Simulation summary

compound, symmetry, case, functional, result
erbium iron phosphide (ErFe₄P₂), P4₂/mnm, treated as non-magnetic, r2SCAN meta-GGA, energy of formation -0.4 eV/atom
Cu₅BSe₄, I4̄2m, -, HSE06 hybrid DFT, calculated least direct gap 0.91 eV
Pd3Tl2S2, R-3m, -, r2SCAN meta-GGA, energy of formation -0.4 eV/atom
Mg₂(CN₂)Cl₂, C2/m, treated as non-magnetic, r2SCAN meta-GGA, energy of formation -1.3 eV/atom
Cr(OH)₂, I4₁22, -, r2SCAN meta-GGA, volume 10 Å³/atom
thallium vanadium molybdenum chloride (TlVMoCl₆), P3m1, -, r2SCAN+U, density 3.43 g/cm³
thallium lead zirconium selenide (Tl₂PbZrSe₄), C2/c, -, r2SCAN+rVV10, net moment 0.0 μB/atom
sodium tungsten oxide (NaW₂O₆), P4/mmm, "ion: Na, by: vacancy", the learned potential PET-MAD (on structures that it relaxed and DFT didn't), "migration barrier for Na by vacancies, by a learned potential 1.89 eV"